Simulation summary

Task: estimate the r²SCAN result for the AlNi₅Co₄(1 3 1) surface (space group Cmmm).
Answer: surface energy 2.39 J/m2

Task: estimate the r²SCAN result for Sc6Hf4C8Bi (space group P2/m).
Answer: density 7.27 g/cm³, energy above competing phases 14 meV/atom, cohesive energy 6.78 eV/atom and states at Fermi level 0.16 per eV per atom

Task: estimate the r²SCAN result for Pt₉Rh₃Y₄ (space group Pm3̄n).
Answer: magnetic moment 0.00 μB/atom

Task: estimate the r²SCAN result for interstitial N in Mg₃Er₄Si₂ (space group P2/m) (remark: 4f moments left out).
Answer: binding energy of one added N atom 3.16 eV, volume that one added N atom takes up -0.7 Å³ and change of the cell's net moment with one N atom added 0.00 μB

Task: estimate the r²SCAN result for AlBe₂Ir (space group F4̄3m).
Answer: magnetic moment 0.00 μB/atom

Q: What does r²SCAN give for a neutral Mn monovacancy in CuPt₅Mn₂ (space group Cmmm) (Mn-rich regime)?
A: The formation energy is 2.91 eV.

Q: What does r²SCAN give for Ag₂Os₂TaTi₂ (space group I4/mmm)?
A: The bulk modulus is 147 GPa.

Task: estimate the r²SCAN result for the (121) surface of CaLaSiO3N (space group Pnma).
Answer: surface energy 1.04 J/m2

Q: What does HSEsol give for LuP₂O₂N₃ (space group P2₁/c)?
A: The formation energy is -1.87 eV/atom.

Task: estimate the r²SCAN result for VAgTeO₆ (space group P3̄1c).
Answer: volume 12.6 Å³/atom

Q: What does r²SCAN give for Ag₂VO₆As (space group P1̄)?
A: The volume is 13.1 Å³/atom.

Q: What does r²SCAN+rVV10 give for CsBO2 (space group Pnma)?
A: The formation energy is -2.43 eV/atom.
As measured, CsBO2 (R-3c) has a formation enthalpy of -966 kJ/mol, or -2.5 eV/atom (single crystal, effusion mass spectrometry).